DFT results

| Compound | System | Theory | Remark | Result |
|---|---|---|---|---|
| gas-phase dissociation HfCl(OEt) → HfCl + OEt | - | r²SCAN-D4//ωB97X-D3(BJ) | not checked against measurements; the spin-orbit correction may lower a closed shell slightly too much; a structure keeps a stray imaginary mode | ΔE_diss(0 K) 5.27 eV |
| a single Ir adatom on bare hexagonal La2O3(0001) | including any reaction with the surface | HSE06+D3(BJ)//r²SCAN+rVV10 | the same calculation in r2SCAN+rVV10 missed its lab check; it reacts with the surface, and a lower structure may well be missing | adatom adsorption energy vs. free atom, sign chosen so that positive means bound 2.88 eV |